DFT results

AlN, Sr_Al, charge 0, spin 1/2, about Cs symmetry, nucleus: N with 3 Al at 1.90 to 1.93 Å and 1 Sr at 2.28 Å, with the most spin by DFT-HSE06 -> principal component of A(¹⁴N) with the smallest absolute value -10.8 MHz, ¹⁴N principal hyperfine coupling constant (middle by magnitude) -10.9 MHz, ¹⁴N HFC tensor principal value of greatest magnitude 97.8 MHz, core-polarization correction to the ¹⁴N Fermi-contact hyperfine coupling -36.2 MHz
GaN, Ca_Ga, charge 0, spin 1/2, about Cs symmetry, nucleus: N with 4 Ga at 1.93 to 1.96 Å, 2.89 Å from the atom with the most spin, mean of 2 alike by DFT-HSE06 -> principal component of A(¹⁴N) with the smallest absolute value 0.63 MHz, ¹⁴N principal hyperfine coupling constant (middle by magnitude) 0.64 MHz, ¹⁴N HFC tensor principal value of greatest magnitude 10.7 MHz, core-polarization correction to the ¹⁴N Fermi-contact hyperfine coupling -3.30 MHz